Calculations on La₄N₂O (space group I4/mmm) with r²SCAN yield an average volume per atom of 20.6 Å^3/atom.

With HSE06+D3, we obtain for HfO₄Sn (space group P2/c) an average volume per atom of 11.8 Å^3/atom.

Calculations on GaMg₂N₄Sb (space group Pmn2₁) with r²SCAN yield an average volume per atom of 12.8 Å^3/atom.

Calculations on Ga₂Pd₃Sr (space group P6/mmm) with r²SCAN yield an average volume per atom of 18.4 Å^3/atom.